Simulation summary

MACE-MPA-0 (machine-learned potential) gives CsTlO (space group P-1) a cell volume per atom of 29.5 Å³/atom. rev-vdW-DF2 predicts that orthorhombic Ba4BiAs (barium bismuth arsenide) (space group Cmcm, no. 63) has an enthalpy of formation of -0.84 eV atom⁻¹. AM05 gives a thin (101)-oriented layer of CuO (cupric oxide) (ca. 8 Å thick, outermost oxygen exchanged for selenium) a work function φ of 4.97 eV. PBEsol gives the (110) surface of L10 NiPt (space group P4/mmm) (15.4 Å film) a total magnetic moment per atom of 0.56 μ_B/atom. LDA gives cubic C1 Ge4 Sn3 (space group P-43m, no. 215) a cell volume per atom of 22.6 Å³/atom. PBE predicts that rutile-type ruthenium dioxide has a DOS within ~0.4 eV of EF of 0.640 states/eV per atom. HSE06@PBE predicts that a (010)-oriented surface of orthorhombic AgTlSe (silver thallium selenide) (space group Pnma, no. 62) (7.0 Å slab) has an ionization potential (IP) of 5.29 eV. PBE0 predicts that Hf(W) in hexagonal ordered W0.5Mo0.5O2 (space group P-6m2, no. 187) (1-in-4 replacement) (remark: doubtful) has a net spin magnetization integrated over the cell of 0.222 μB and a highest spin magnetic moment among all atomic sites of 0.037 μB. vdW-DF-C09 gives a (10-10)-oriented surface of trigonal Ga5AlN6 (gallium aluminum nitride) (space group P31m, no. 157) (14.3 Å slab) (remark: doubtful: it includes the strain energy of another functional's geometry) a surface energy of 2.14 J/m2. PBEsol gives a neutral As vacancy in Mg2AsH (space group P4/mmm) (32-atom cell, from the pure elements) an E_form of 2.94 eV. In the lab, bulk MgBr2 (P-3m1) shows a band gap of 8.2 eV. HSE06@PBE gives a 2D sheet of CdI2-type magnesium bromide (space group P-3m1, no. 164) (4-layer stack) a calculated lowest direct bandgap of 5.758 eV. LDA gives monoclinic C1 Ge1 Si4(010) (space group Cm, no. 8) (5.4 Å slab) a DOS within ~0.2 eV of EF of 0.553 states/eV per atom. LDA gives zinc-blende GaSb (space group F-43m) a cell volume per atom of 27.8 Å³/atom. Measurements on TiO2 (rutile, P42/mnm) find a mean surface energy of 2.2 J/m² (surface enthalpy). SevenNet-l3i5 (machine-learned potential) predicts that a (100)-oriented surface of titanium dioxide(B) (space group C2/m, no. 12) (5.8 Å slab) has a surface energy of 0.36 J/m2. PBEsol gives rhombohedral C1 N1 Ta1 Ti1 (space group R3m, no. 160) a DOS within ~0.2 eV of EF of 0.326 states/eV per atom and a mean Fermi velocity ⟨vF⟩ of 6.861 10⁵ m/s. PBEsol predicts that neutral Vac(V) (site 1 of 2) in trigonal C2 Si1 V1 (space group P3m1, no. 156) (32 atoms per supercell) has an average nearest-neighbor outward relaxation at the defect site of 0.083 Å and a maximum host-atom displacement of 0.137 Å.